Crystal	Space group	Theory	Remark	Hole conductivity effective mass (directional harmonic mean) [m₀]
W3MoTe8	P-6m2	PBEsol	doubtful	1.414